## C₆H₆CaCl₂N₂O (Pc)
r2SCAN and r2SCAN+rVV10 results
highest polar longitudinal frequency: 3519 cm-1

## CaZrO₃ (R3̄)
r2SCAN meta-GGA results
energy above hull: 17 meV/atom
cohesive energy: 6.84 eV/atom
density: 4.36 g/cm³
observed: CaZrO3 (perovskite type, Pnma): density 4.621 g/cm³ (X-ray cell volume)

## γ-Ca2SiO4 (Pnma), O 1s core level, reference: IrO2, in space group 136
r2SCAN meta-GGA results
binding energy from the valence band top: 528.40 eV
binding energy shift: -1.60 eV
initial state part of the shift: -4.15 eV
screening part of the shift: 2.56 eV

## Ag₂FeScO₄ (P3̄m1), at 600 kelvin
r2SCAN+U results
cubic forces at classical thermal displacements percent of harmonic: 25
four phonon percent of heat carrying phonons scattering: 20
tunnelling percent of conductivity: 5

## Er3CuSnS7 (P63)
r2SCAN meta-GGA results
largest longitudinal e: 0.73 C/m²
largest longitudinal d: 12.6 pC/N
largest shear d: 14.1 pC/N
size of hydrostatic d: 4.7 pC/N
largest longitudinal g: 89.5 mV m/N
largest thickness coupling k2: 4.4 %

## xenotime-type DyAsO₄
r2SCAN meta-GGA results
highest phonon frequency: 945 cm-1
highest longitudinal phonon frequency at gamma: 938 cm-1
mean phonon frequency: 390 cm-1
Debye temperature of the mean phonon frequency: 749 K
widest phonon gap: 259 cm-1
zero point energy: 72.6 meV/atom

## LaYZn2Ge2 (P63/mmc)
r2SCAN meta-GGA results
plasma energy: 2.3 eV
root mean square Fermi speed: 0.51 ×10⁶ m/s
states of both spins at Fermi level: 0.17 per eV per atom
electron phonon coupling lambda: 0.16
transport electron phonon coupling: 0.16
phonon energy below which half of the transport coupling lies: 16 meV

## Sb2TeS2 (R3m)
r2SCAN and r2SCAN+rVV10 results
remark: signs depend on the cell's orientation
ions' part of the Pockels coefficient (r51): -15.3 pm/V
ions' part of the Pockels coefficient (r22): -4.68 pm/V
ions' part of the Pockels coefficient (r33): -6.94 pm/V
ions' part of the Pockels coefficient (r13): 0.62 pm/V

## Ba2NbF8 (Cm)
r2SCAN meta-GGA results
remark: without LO-TO splitting
highest zone-center phonon: 582 cm-1

## Ag2HgSiSe3S (Cm), electrons
HSE06 with spin–orbit coupling results
Seebeck coefficient at 600 K (doping 1e+18 per cm³): -377 μV/K
Seebeck coefficient at 600 K (doping 1e+19 per cm³): -191 μV/K
Seebeck coefficient at 600 K (doping 1e+20 per cm³): -71 μV/K

## CaCd2 (P63/mmc)
r2SCAN meta-GGA results
plasma energy (a): 4.3 eV
plasma energy (c): 4.1 eV

## BaTiGe2O7 (C2), holes
HSE06 with spin–orbit coupling results
Seebeck coefficient at 300 K (doping 1e+18 per cm³): 623 μV/K
Seebeck coefficient at 300 K (doping 1e+19 per cm³): 425 μV/K
Seebeck coefficient at 300 K (doping 1e+20 per cm³): 237 μV/K
Seebeck coefficient at 300 K (doping 1e+21 per cm³): 102 μV/K

## ThOSe (P4/nmm), electrons as charge carriers
r2SCAN with spin–orbit coupling results
Seebeck coefficient at 900 K (doping 1e+18 per cm³): -550 μV/K
Seebeck coefficient at 900 K (doping 1e+19 per cm³): -362 μV/K
Seebeck coefficient at 900 K (doping 1e+20 per cm³): -176 μV/K

## epsilon-Bi₂O₃, at 300 kelvin
r2SCAN meta-GGA results
median speed (heat carriers along the worst direction): 0.86 km/s
median lifetime (heat carriers along the worst direction): 11 ps

## Hf2Ga3 (Fdd2)
r2SCAN meta-GGA results
states at Fermi level with spin-orbit coupling: 0.42 per eV per atom

## CaZnAs (C2/m), electrons as charge carriers
r2SCAN with spin–orbit coupling results
remark: The undoped crystal's own electrons and holes change the coefficient by 10 μV/K or more up to 10¹⁸ per cm³ at 600 K and up to 10¹⁹ at 900 K, and the second set's often at heavier doping and lower temperature too. Those values hang on the gap, and on giving electrons and holes the same relaxation time. r2SCAN usually makes a gap too narrow. HSE06 gives these bands a gap of 0.77 eV
Seebeck coefficient at 300 K (doping 1e+18 per cm³): -427 μV/K
Seebeck coefficient at 300 K (doping 1e+19 per cm³): -233 μV/K
Seebeck coefficient at 300 K (doping 1e+20 per cm³): -82 μV/K
Seebeck coefficient at 300 K (doping 1e+21 per cm³): -69 μV/K